Q: What does HSE06 on r2SCAN geometries give for an O atom (bonded to 2 In and 2 Zn; 3.96 Å from the defect) at an O vacancy (charge 0; the missing O was bonded to 2 In and 2 Zn; nearest metals In at 1.7 Å, Zn at 2.3 Å, In at 2.5 Å, Zn at 2.6 Å and Zn at 3.1 Å) in amorphous ternary oxide containing indium and zinc in a mole ratio of 1 to 3 (remark: such values missed their lab check; a learned potential made the glass; it may ionize in a larger cell; includes a lasting rearrangement of the glass)?
A: The C_Q(¹⁷O) is -2.34 MHz.

Task: estimate the ωB97M-V/SMD//B3LYP-D4 result for the intermediate in the aqueous cleavage of the Si-Si bond of Si(SiH3)F2-SiH3 (a cluster model of silicon) by HCl (3 further explicit waters, etchant at 1 mol/L, its parts already together, associative path; at this point: adduct).
Answer: Si-Si WBO (bond to leaving group) 0.94, partial charge on the central Si from IAO population analysis 1.07 e, q_IAO(leaving Si) 0.35 e and WBI of the newly formed Si–Cl bond 0.25